{"formula": "orthorhombic Mg2Pd8As", "sg": "Immm", "xc": "r²SCAN", "⟨ε_2^inter⟩ (800–2500 nm)": 41}
{"formula": "TmRu2Si2", "sg": "I4/mmm", "xc": "r²SCAN", "⟨ε_2^inter⟩ (800–2500 nm)": 23}
{"formula": "monoclinic Sc2Pd3Au4", "sg": "C2/m", "xc": "r²SCAN", "⟨ε_2^inter⟩ (800–2500 nm)": 28}
{"formula": "hexagonal YPd6Ge4", "sg": "P-6m2", "xc": "r²SCAN", "⟨ε_2^inter⟩ (800–2500 nm)": 35}